The band of the bend of OH bonded to two Hf (the 4th highest in wavenumber of 5 such; 2 modes per cell) on amorphous HfO₂ surface carrying 6.7 × 10¹⁴ OH/cm² (1.2 nm² cell) was studied in rev-vdW-DF2 (remark: not checked against measurements; one small patch, and a learned potential made the glass), where its per-cell infrared absorption intensity for light polarized normal to the surface equals 26 km/mol.

Within RPBE//r2SCAN+rVV10, the reaction O-H* + Mo(NtBu)2(NMe2)2 → O-Mo(NtBu)2(NMe2)* + HNMe2 (first ligand exchange) on hydroxylated α-Al2O3(0001), with 15.3 bridging OH per nm² (1.37 nm² cell) (remark: r2SCAN+rVV10 missed its lab check on barriers) is found to have a forward reaction barrier from the adsorbed state of 1.78 eV and a TS energy vs. separated reactants of 2.41 eV.

Within r2SCAN on r2SCAN+rVV10 geometries, a vacuum-separated Hf₀.₅Zr₀.₅O₂ (101) slab containing 8 cation planes and constructed from the non-centrosymmetric orthorhombic structure (space group Pca2_1) (polar axis c, Hf and Zr in alternate planes, at +3% biaxial strain, bare) (remark: not checked against measurements; it may have no barrier to the lower form; only metastable) is found to have an electron potential energy in vacuum outside the positive polar surface minus that outside the negative one of -1.08 eV.

gaseous CHBr⁺ (doublet, cation of: bromomethylene) was studied in ωB97X-D3(BJ), where its C–H distance equals 1.097 Å, its C–Br distance equals 1.693 Å and its θ_Br-C-H equals 133 degrees.

Be-doped GaAs (F-43m, 8.1×10²⁰ cm⁻³, 3.7% of Ga sites substituted) (periodic array of neutral dopants, at the undoped r2SCAN lattice) was studied in r²SCAN, where its mean linear strain ε_lin if the fixed-cell constraint were released equals -0.347 % and its dopant lattice expansion coefficient β = (Δa/a)/N equals -4.26 Å3.

Within PBEsol ΔSCF on r2SCAN+rVV10 geometries, a surface Ni atom (bonded to H and 5 Si, and to Si of the adsorbate; 0.2 Å above the adsorbate-free surface's top heavy atom) beside intact adsorbed SiH3 on bare NiSi(010), in the setting Pnma, whose b is the shortest axis (coverage 0.89 per nm²) (remark: its lab check passed, but had no case like this; the thin slab distorts; the surface is metastable, as it has a lower form; at best metastable, as a reacted form is lower) is found to have a nickel 2p3/2 core-electron binding energy shift (ΔCEBE) from the same level in the substrate of -0.51 eV.

An O atom (bonded to 2 Ga; to 3 Ga without the defect; 2.45 Å from the defect) at interstitial H (charge -1; as H on metal; nearest metals Ga at 1.6 Å, Ga at 2.0 Å, Ga at 2.4 Å, In at 3.1 Å and Ga at 3.2 Å) in a-InGaO (In:Ga = 1:5) was studied in LAK on r2SCAN geometries (remark: such values missed their lab check; a learned potential made the glass; usually not the lowest form at this charge), where its ¹⁷O quadrupole coupling C_Q (eQV_zz/h) equals -6.01 MHz.

interstitial H near the interface of Al2O3 on Al0.25Ga0.75N(0001) (3.8 Å into the amorphous Al2O3 from interface 1, the Ga face, (0001), of Al0.25Ga0.75N against Al2O3, bonded to 1 O at charge +1, bonded to 2 Al at charge -1) was studied in r²SCAN (remark: one site in one model; shallow levels aren't counted; its depth differs with its charge), where its stable charge state at the VBM of Al₀.₂₅Ga₀.₇₅N equals 1 e and its stable charge state at the CBM of Al₀.₂₅Ga₀.₇₅N equals -1 e.

Within HSE06 on r2SCAN geometries, β-Ga₂O₃ (C2/m) with 8.33% Hf occupancy of the Ga sublattice (N_Hf = 3.2×10²¹ cm⁻³) (periodic array of neutral dopants, site beside 6 O, at the undoped r2SCAN lattice, no spin-orbit coupling) (remark: this method missed its lab check) is found to have an a-axis optical mass m*_opt (undoped host, rigid bands, same electron concentration) of 0.591 m₀, a m_opt,b of the pristine host under rigid-band electron doping to the same carrier concentration of 0.556 m₀ and a rigid-band optical effective mass of the undoped host along c* at the same electron density of 0.546 m₀.

Within RPBE//r2SCAN+rVV10, the etch step CH2F2(g) → CH2F (on 1 Si) + F (on 1 Si) (CH2F2 breaking its C-F bond) on unpassivated (100) surface of silicon with p(2×2)-ordered asymmetric dimers (1.18 nm² cell) (remark: not checked against measurements) is found to have a ΔE‡ relative to the adsorbed reactants of 0.34 eV, an ETS (relative to separated reactants) of 0.55 eV, an energy barrier for the reverse reaction of 3.01 eV and a largest energy rise from any state to a later one on the reaction profile (overall barrier) of 0.55 eV.

An O atom (neighbours Zn at 1.94 Å (which has 4 O), Zn at 1.97 Å (4 O), In at 2.13 Å (6 O); 2.43 Å from the defect) at an O vacancy (charge +2; the missing O was bonded to 4 In; nearest metals In at 2.1 Å, In at 2.3 Å, In at 2.3 Å, In at 2.6 Å and Zn at 3.0 Å) in a-InZnO (In:Zn = 1:1) (1 eV broadening, energy scale calibrated to ZnO's measured peak) was studied in r2SCAN with a full core hole (remark: not checked against measurements; a learned potential made the glass), where its O K-edge XANES peak height (absolute cross section, peak 1 of 3) equals 0.73 Mb, its O K-edge XAS intensity at the top of peak 2 of 3 (as a cross section) equals 0.70 Mb and its O K-edge XANES peak cross-section (peak 3 of 3) equals 0.87 Mb.

cubic molybdenum (No. 229) (in hydrostatic tension) was studied in r²SCAN (remark: past the first instability in r2SCAN), where its length of the most stretched Mo–Mo bond at 18% mean linear strain equals 3.220 Å and its length of the most stretched Mo–Mo bond at 20% mean linear strain equals 3.275 Å.

Within B3LYP-D4/C-PCM with no outer waters, [SnCl₅(H₂O)]⁻(aq) (octahedral, singlet) is found to have a shortest bonded Sn–Cl distance of 2.434 Å, a length of the longest tin–chlorine bond of 2.457 Å and a Sn–OH2 bond length of 2.328 Å.

Within r²SCAN, an O atom (bonded to 3 Ga at 1.85 to 2.08 Å) in a-InGaO (In:Ga = 1:1) (defect-free, quenched sample 1) (remark: such values missed their lab check; a learned potential made the glass) is found to have a ¹⁷O quadrupole coupling C_Q (eQV_zz/h) of 5.41 MHz and an asymmetry ηQ of the quadrupole coupling tensor of 0.79.

the reaction CF3C(O)2CHC(CF3)O* → hfac* + O* on Rh(211) (hfac: hexafluoroacetylacetonate) was studied in rev-vdW-DF2, where its TS C···O distance (bond cleavage) equals 1.87 Å, its imaginary frequency of the transition state (magnitude, rigid slab) equals 311 cm⁻¹, its net adsorbate charge at the transition state from Bader analysis equals -1.49 e and its ZPE difference between transition state and initial state equals -0.02 eV.

Within B3LYP-D4/C-PCM, the transition state of the second step of aqueous silicon–nitrogen bond cleavage by NH₃ in the silicon nitride model compound Si(NHSiH₃)₂F–NHSiH₃ (3 further explicit waters, etchant at 1 mol/L, associative path; at this point: H transfer) is found to have a Si(central)–N(leaving) bond length of 1.884 Å and a magnitude of the imaginary wavenumber of 947 cm⁻¹.